First-principles data

rhombohedral LaGaO3 (space group R-3c), Eu substituting for La, 12.5% Eu; DFT-PBEsol; unit-cell parameter a: 5.517 Å; c-axis length: 13.24 Å; mean dopant-site bond length (CN = 3): 2.345 Å; relative change in volume per atom: -0.441 %
Ag2CdSiS4 (space group Pmn21), Tl substituting for Cd, 1 in 4; DFT-r2SCAN; unit-cell parameter a: 7.791 Å; length of lattice vector b: 6.999 Å; c-axis length: 6.638 Å; mean dopant-site bond length (CN = 4): 2.802 Å; relative change in volume per atom: 1.700 %
Ca6ZnAl (space group C2/m); DFT-r2SCAN; unit-cell parameter a: 7.543 Å; length of lattice vector b: 7.543 Å; c-axis length: 10.24 Å
cubic magnesium peroxide, In(Mg) defect, In doping level: 6.25%; DFT-r2SCAN; unit-cell parameter a: 4.868 Å; mean dopant-site bond length (CN = 6): 2.170 Å; relative change in volume per atom: 2.080 %
intermetallic CoCu (space group R3m); DFT-PBEsol; unit-cell parameter a: 2.469 Å; c-axis length: 49.39 Å
intermetallic FeRhCu2 (space group I-4m2); DFT-PBEsol; unit-cell parameter a: 3.674 Å; c-axis length: 7.142 Å
BaCaCdSb2 (barium calcium cadmium antimonide) (space group Cmc21), Hg(Cd) defect, on 1 of 6 sublattice sites; DFT-r2SCAN; unit-cell parameter a: 4.748 Å; length of lattice vector b: 18.84 Å; c-axis length: 7.478 Å; mean dopant-site bond length (CN = 4): 2.941 Å; relative change in volume per atom: -0.111 %
Ba8AgAs5 (barium silver arsenide) (space group I-4), Ge(As) defect (site 1 of 2), Ge doping level: 5%; DFT-r2SCAN; unit-cell parameter a: 10.06 Å; c-axis length: 10.01 Å; mean dopant-site bond length (CN = 8): 3.469 Å; relative change in volume per atom: 0.230 %